Task: estimate the result of a mean-field microkinetic model on optB88-vdW//rev-vdW-DF2 (worse than guessing on published processes) for thermal Pt ALD on a Pt(111) surface with CpPtMe3 as precursor and O3 as co-reactant (doses: 10 Pa for 2 s then 100 Pa for 10 s, with 5 s purges) (remark: this model missed its lab check; the precursor already loosens a ligand as it lands; the model has no sink for the precursor's carbon, so any that stays limits growth; no sign that the precursor is stable; saturation is unsure, as dense layers rebuild the surface).
Answer: highest temperature of the ALD window (scanned from 50 to 400 °C) 400 °C